Compound  Symmetry  Functional  Result
Al2 Ir1 Rh1  P4/mmm  r2SCAN  reflectance at a wavelength of 450 nm 40 %; reflectance at a wavelength of 550 nm 44 %; reflectance at a wavelength of 633 nm 48 %; reflectance at a wavelength of 650 nm 48 %
Au1 Mn1 Ti2  P4/mmm  r2SCAN  ΔE_f -0.30 eV atom⁻¹
Mo5 Nb6 Zn1  Immm  r2SCAN  ⟨q_Bader⟩(Nb) 0.61 e; ⟨q_Bader⟩(Mo) -0.62 e; ⟨q_Bader⟩(Zn) -0.53 e
CeIr2B2  Fddd  r2SCAN  shear modulus of elasticity 57.5 GPa; Young's modulus 157 GPa; Poisson's ratio 0.37; mass density 12 g/cm3; bulk modulus under hydrostatic loading 194 GPa; elastic anisotropy index Aᵁ 1.8